Computed values

Compound	System	Theory	Remark	Result
clean W(110) surface	reaction MoF6 → MoF5* + F* at a full inhibitor layer of pyridine (bound by pyridine → C5H4N* + ½ H2; 4.7 per nm²), less one molecule per cell,, 1.48 nm² cell	r2SCAN+rVV10	not checked against measurements; the inhibitors move aside, over an unknown barrier	E(adsorbed products) − E(separated reactants) -3.90 eV
the reaction Rh(acac)(CO)* → Rh(acac)* + CO* on Rh(111)	acac: acetylacetonate	rev-vdW-DF2	this method puts whole depositions too far uphill	reaction energy with each species adsorbed separately 0.49 eV
reaction CH2C* → CH2* + C* on Si-terminated hexagonal MoSi2(10-11)	-	RPBE//rev-vdW-DF2	not checked against measurements	reaction energy with each species adsorbed separately 0.02 eV
HCN* → CH* + N* on the Ni/Si-terminated NiSi(010) surface (lattice parameters b < a < c)	-	r2SCAN+rVV10//rev-vdW-DF2	not checked against measurements	reaction energy with each species adsorbed separately -0.87 eV
the reaction TiHCpCl2* → TiCpCl2* + H* on Al-terminated Al3Ti(110)	-	RPBE//rev-vdW-DF2	this method puts whole depositions too far uphill	reaction energy with each species adsorbed separately 0.08 eV
Al(CH3CH(CH2)CH3)3* + TiI4* → Al(CH3CH(CH2)CH3)3I* + TiI3* on the Al-terminated γ-TiAl(110) surface	-	optB88-vdW//rev-vdW-DF2	this method puts whole depositions too far uphill; an adsorbed state has a lower form, perhaps behind a barrier	reaction energy with each species adsorbed separately -1.47 eV
amorphous Si3N4 surface with 4.3 NH2 nm⁻² and 4.3 NH nm⁻²	reaction imidazole → N2C3H3* + H* (by N-H scission, opening one of the surface's Si-N bonds), 1.16 nm² cell	rev-vdW-DF2//r2SCAN+rVV10	not checked against measurements; its edge-sharing tetrahedra may be unusually reactive; one patch of a glass that a learned potential made; the slab has a lower form	reaction energy from the separated reactants to the adsorbed products, with the surface annealed -0.65 eV
reaction Al(iPr-amd)* → Al* + iPr-amd* on Co(0001)	iPr-amd: N,N'-diisopropylacetamidinate	optB88-vdW//rev-vdW-DF2	this method puts whole depositions too far uphill	reaction energy with each species adsorbed separately 1.17 eV
hydroxylated m-ZrO2(-111) surface (4.5 bridging OH/nm²)	reaction [C4H11O3P]* + Ru(tmm)(CO)3 → [C4H11O3P]Ru(tmm)(CO)2* + CO (Ru(tmm)(CO)3 = tricarbonyl(trimethylenemethane)ruthenium) at a full inhibitor layer of butylphosphonic acid (bound by BuPO3H2 + OH* → PC4H10O3* + H2O; 4.5 per nm²), 1.33 nm² cell	HSE06-D3(BJ)//r2SCAN+rVV10	not checked against measurements; the reference layer relaxed to a lower form; the separated products may be too high	reaction energy including product desorption, relative to the separated reactants 2.01 eV
surface reaction Zn(C2H5)(hfac)(ads) → Zn(C2H5)(ads) + hfac(ads) on Ru(0001)	hfac: hexafluoroacetylacetonate	r2SCAN+rVV10//rev-vdW-DF2	this method puts whole depositions too far uphill	reaction energy with each species adsorbed separately 0.08 eV
methylated amorphous SiO2 (a model of SiOCH), with 2.8 Si-CH3 and 1.4 OH per nm²	reaction O-H* + Ru(tmm)(CO)3 → O-Ru(CO)3(tmm·H)* (Ru(tmm)(CO)3 = tricarbonyl(trimethylenemethane)ruthenium) at a full inhibitor layer of butyltrihydroxysilane (bound by Si(nBu)(OH)3 → SiC4H11O3* + H*; 2.8 per nm²), 1.45 nm² cell	HSE06-D3(BJ)//r2SCAN+rVV10	not checked against measurements; one patch of a glass that a learned potential made; the slab may have a lower form	E(adsorbed products) − E(separated reactants) 0.99 eV
dissociation of adsorbed Ta(HBr)(NH2)Br to adsorbed Ta(NH2)Br and HBr on N-terminated ε-TaN(10-11)	-	rev-vdW-DF2	this method puts whole depositions too far uphill	reaction energy with each species adsorbed separately -0.45 eV
splitting of an adsorbed C2H4 molecule into 2 CH2 adspecies on Al/Co-terminated CoAl(110)	-	rev-vdW-DF2	not checked against measurements	reaction energy with each species adsorbed separately 0.62 eV
Cp(ads) → cyclo[CCHCHCHCH](ads) + H(ads) on the Si-terminated (111) surface of NiSi2	-	rev-vdW-DF2	not checked against measurements	reaction energy with each species adsorbed separately 0.08 eV
SiF2CH3* → CH3* + SiF2* on Si-terminated TaSi2(10-12)	-	optB88-vdW//rev-vdW-DF2	not checked against measurements	reaction energy with each species adsorbed separately 0.24 eV
the reaction SiH2SiH2* → 2 SiH2* on Si-terminated PtSi(011) (axes b < a < c)	-	rev-vdW-DF2	not checked against measurements	reaction energy with each species adsorbed separately 0.44 eV
the reaction CH2* → CH* + H* on Mo(321)	-	r2SCAN+rVV10//rev-vdW-DF2	not checked against measurements	reaction energy with each species adsorbed separately -0.70 eV
Si0.5Ge0.5(100)-2×1 with one H saturating the dangling bond of each dimer atom	etch step (*Ge)2(*SiH)GeH + OH(g) → (*Ge)2(*SiH)Ge• + H2O(g) (OH• taking H), 1.22 nm² cell	rev-vdW-DF2//r2SCAN+rVV10	not checked against measurements; one random arrangement of the alloy	energy of reaction for infinitely separated reactants and products -2.30 eV; relative energy of the adsorbed product state (separated reactants = 0) -2.53 eV; energy required to desorb the volatile reaction product 0.23 eV
reaction Ni(EtCp)2* → Ni(cyclo[C(CHCH3)CHCHCHCH])(EtCp)* + H* on Ni-terminated δ-Ni2Si(100) (axes b < a < c)	-	r2SCAN+rVV10//rev-vdW-DF2	this method puts whole depositions too far uphill	reaction energy with each species adsorbed separately -2.62 eV
Si(100)-(2×1):H with one H on each dimer atom	etch step (*Si)2SiCl2 + Cl(g) → (*Si)SiCl3 + *Si• (Cl• breaking the Si-Si back bond; once the site has reacted with 1 HCl), 1.18 nm² cell	rev-vdW-DF2//r2SCAN+rVV10	not checked against measurements; the path was followed in a higher electronic state; without the halogen atom's spin-orbit coupling	reaction energy with the separated reactants as the zero of energy -1.91 eV
elementary step SiH2OC(CF3)(CHC(CF3)(O))* → SiHOC(CF3)(CHC(CF3)(O))* + H* over the Ir(111) slab	-	optB88-vdW//rev-vdW-DF2	not checked against measurements; a pose with a barely broken bond is lower	reaction energy with each species adsorbed separately -0.91 eV
the reaction BHOC(CF3)(CHC(CF3)(O))* → hfac* + BH* on Cu(111)	hfac: hexafluoroacetylacetonate	RPBE//rev-vdW-DF2	not checked against measurements	reaction energy with each species adsorbed separately 0.12 eV
SiFN(CH3)2* → N(CH3)2* + SiF* on Si-terminated CoSi2(111)	-	r2SCAN+rVV10//rev-vdW-DF2	not checked against measurements	reaction energy with each species adsorbed separately -0.18 eV
amorphous HfO2 with 6.7 OH per nm²	reaction O-H* + AlMe2(OiPr) → O-AlMe2* + iPrOH (AlMe2(OiPr) = isopropoxodimethylaluminium), 1.19 nm² cell	ωB97M-V//r2SCAN+rVV10	not checked against measurements; one patch of a glass that a learned potential made	E(adsorbed products) − E(separated reactants) -2.19 eV; reaction energy including product desorption, relative to the separated reactants -1.68 eV; byproduct desorption energy, E_des 0.51 eV